DFT results

formula	space group	case	method	remark	result
ordered AlAs₀.₇₅Sb₀.₂₅	Pmm2, #25	-	GGA-PBE	-	lattice parameter along the a axis 4.143 Å; length of lattice vector b 8.295 Å; c-axis lattice parameter 5.842 Å; volumetric mass density 3.759 g/cm3; mean nearest-neighbour (NN) spacing 2.510 Å; mean bond length at the As site for 4-fold coordination 2.500 Å
MnCoB₄	Pmm2, #25	-	GGA-PBEsol	-	lattice parameter along the a axis 2.809 Å; length of lattice vector b 4.337 Å; c-axis lattice parameter 3.743 Å; volumetric mass density 5.721 g/cm3; mean nearest-neighbour (NN) spacing 1.877 Å; minimum interatomic distance 1.786 Å
NbZn₃	-	(111)-oriented slab, thickness t ≈ 9 Å	GGA-PBE	-	lattice parameter along the a axis 5.558 Å; mean nearest-neighbour (NN) spacing 2.627 Å; out-of-plane distance between the outermost atoms 7.236 Å
Ag3In	Cmmm	under +0.5% of biaxial strain in the (110) plane	GGA-PBEsol	-	lattice parameter along the a axis 5.823 Å; length of lattice vector b 5.881 Å; c-axis lattice parameter 4.159 Å
MoSTe	Cm, #8	-	PBE+D3(BJ)	-	lattice parameter along the a axis 13.57 Å; length of lattice vector b 3.325 Å; c-axis lattice parameter 5.725 Å; volumetric mass density 6.710 g/cm3; mean nearest-neighbour (NN) spacing 2.500 Å; conventional unit cell angle β 101.5 deg
ordered SnSe₀.₅S₁.₅	R3̄m, #166	-	GGA-PBE	-	lattice parameter along the a axis 7.616 Å; c-axis lattice parameter 18.17 Å
MnCoNi₆	P4/mmm, #123	-	GGA-PBE	-	lattice parameter along the a axis 3.544 Å; c-axis lattice parameter 7.120 Å
PbSe	-	(001)-oriented slab, thickness t ≈ 9 Å	GGA-PBEsol	-	lattice parameter along the a axis 4.363 Å; mean nearest-neighbour (NN) spacing 2.950 Å; out-of-plane distance between the outermost atoms 5.970 Å
ordered YSc₁.₅Al₀.₅N₃	P3m1, #156	-	LDA	-	lattice parameter along the a axis 3.195 Å; c-axis lattice parameter 15.56 Å
GeSi5N8	Pm	S substituting for N (site 3 of 8), 1 in 16	GGA-PBEsol	-	lattice parameter along the a axis 7.837 Å; length of lattice vector b 2.982 Å; c-axis lattice parameter 7.790 Å; average of the 3 shortest interatomic distances from the doping site 2.169 Å; change in average atomic volume 4.805 %
La₂Si₂O₇	P2₁/m, #11	Cl at the O position (site 4 of 5), substitution level 1/28	r²SCAN	-	lattice parameter along the a axis 5.205 Å; length of lattice vector b 8.710 Å; c-axis lattice parameter 7.598 Å; average distance from the dopant atom to the nearest neighboring atom 2.094 Å; change in average atomic volume 2.179 %
bct In	-	substitutional Mg impurity, substitution level 1/27	r²SCAN	doubtful: the k-mesh, or the interpolation on it, may be too coarse	lattice parameter along the a axis 3.372 Å; c-axis lattice parameter 4.579 Å